DFT results

Q: What does AM05 give for a phosphorus dopant on a vanadium site (site 1 of 3) in pentavanadium octasulfide (C2/m) (x_P = 20%)?
A: The density of states within about 0.4 eV of the Fermi level is 0.732 states/eV per atom, the spin polarisation near the Fermi level is 14.91 %, the net spin moment of the cell is 4.228 μB and the largest spin moment on one atom is 1.134 μB.

Q: What does HSE06 hybrid DFT give for the neutral calcium self-interstitial in AgCa₂ (Pnma) (24-atom supercell)?
A: The density of states within about 0.4 eV of the Fermi level is 0.662 states/eV per atom.

Task: estimate the r²SCAN+SOC result for Ag₈Sn₃ (C2/m).
Answer: density of states within about 0.4 eV of the Fermi level 0.294 states/eV per atom

Task: estimate the HSE06 hybrid DFT result for a chromium dopant on an aluminum site (6-fold site) in δ-Al₃Ni₂ (P3̄m1) (site fraction 1/18).
Answer: density of states within about 0.4 eV of the Fermi level 0.256 states/eV per atom, spin polarisation near the Fermi level 10.19 %, net spin moment of the cell 4.279 μB and largest spin moment on one atom 3.567 μB

Q: What does HSEsol give for V substituting for Ta (site 1 of 4) in Ta15W (Pm-3m) (1 in 30)?
A: The density of states within about 0.4 eV of the Fermi level is 1.020 states/eV per atom.

Q: What does HSE06 hybrid DFT give for a neutral vacant niobium site in HfNb₂O₉Sr₃ (P4/mmm) (30-atom supercell)?
A: The density of states within about 0.4 eV of the Fermi level is 0.341 states/eV per atom.

Q: What does DFT (PBEsol) give for V6Ga2C (I4/mmm) (remark: doubtful: the average over energy may be far from the value at the Fermi level itself, and can even change the other way)?
A: The density of states within about 0.4 eV of the Fermi level is 0.769 states/eV per atom.

Q: What does DFT-LDA give for Au₆InSn₃ (Cmc2₁)?
A: The density of states within about 0.4 eV of the Fermi level is 0.365 states/eV per atom.

Q: What does DFT (PBEsol) give for a tantalum dopant on a titanium site in L12 Pt₃Ti (site fraction 1/8)?
A: The density of states within about 0.4 eV of the Fermi level is 0.911 states/eV per atom.

Q: What does HSE06 hybrid DFT give for a neutral Zn vacancy (next to 2 Au, 8 Ni and 2 Zn) in Ni6AuZn5 (P2/m) (24-atom cell)?
A: The density of states within about 0.4 eV of the Fermi level is 0.300 states/eV per atom.

Q: What does DFT (PBEsol) give for a neutral titanium-on-copper antisite defect in CuTi₆Zn (P4/mmm) (32-atom supercell)?
A: The density of states within about 0.4 eV of the Fermi level is 1.315 states/eV per atom.

Task: estimate the TASK result for a neutral vacant iron site (6-fold site) in Cr₃Fe₂MgO₈ (R3m) (28-atom supercell).
Answer: density of states within about 0.4 eV of the Fermi level 0.155 states/eV per atom, spin polarisation near the Fermi level 99.97 %, net spin moment of the cell 12 μB and largest spin moment on one atom 4.213 μB

Q: What does HSE06 hybrid DFT give for a hafnium dopant on a tantalum site (site 4 of 4) in C₃Cr₂Ta₄ (P3m1) (site fraction 1/16)?
A: The density of states within about 0.4 eV of the Fermi level is 0.292 states/eV per atom.

Task: estimate the DFT (PBEsol) result for a gallium dopant on a tin site in LaRhSn (P31m) (site fraction 1/9).
Answer: density of states within about 0.4 eV of the Fermi level 0.620 states/eV per atom

Task: estimate the r²SCAN+rVV10 result for a neutral Cu vacancy (next to 4 Ag, 4 Co and 4 Cu) in CoAgCu3 (I4mm) (25-atom cell) (remark: doubtful: the cells may be in different spin or electronic states, so their differences needn't come from the stated change).
Answer: density of states within about 0.4 eV of the Fermi level 0.421 states/eV per atom and spin polarisation near the Fermi level -35.57 %

Task: estimate the r2SCAN meta-GGA result for a nickel dopant on a tin site in A15 SnTa₃ (site fraction 1/8).
Answer: density of states within about 0.4 eV of the Fermi level 0.995 states/eV per atom

Q: What does SG4 give for V₇W₆ (R3̄m)?
A: The density of states within about 0.4 eV of the Fermi level is 0.863 states/eV per atom.

Task: estimate the HSE06 hybrid DFT result for GeHfMo (P31m).
Answer: density of states within about 0.4 eV of the Fermi level 0.669 states/eV per atom

Task: estimate the DFT-LDA result for a gold dopant on a hafnium site in dihafnium sulfide (P6₃/mmc) (site fraction 1/16).
Answer: density of states within about 0.4 eV of the Fermi level 0.483 states/eV per atom

Q: What does r²SCAN+rVV10 give for a neutral vacant indium site in Co₄InMn (F4̄3m) (24-atom supercell)?
A: The density of states within about 0.4 eV of the Fermi level is 0.816 states/eV per atom, the spin polarisation near the Fermi level is -58.60 % and the largest spin moment on one atom is 3.857 μB.

Q: What does r2SCAN meta-GGA give for Se substituting for P in Hf2NiP (P-1) (1 in 8)?
A: The density of states within about 0.4 eV of the Fermi level is 0.562 states/eV per atom.

Q: What does HSE06 hybrid DFT give for Hf₂NbPd₉ (P4/mmm)?
A: The density of states within about 0.4 eV of the Fermi level is 0.553 states/eV per atom.

Task: estimate the r²SCAN+SOC result for a neutral vacant calcium site (8-fold site) in Ag₂Ca₃Mg (P4/mmm) (24-atom supercell).
Answer: density of states within about 0.4 eV of the Fermi level 0.668 states/eV per atom

Task: estimate the r2SCAN meta-GGA result for BiInNi (F4̄3m).
Answer: density of states within about 0.4 eV of the Fermi level 0.427 states/eV per atom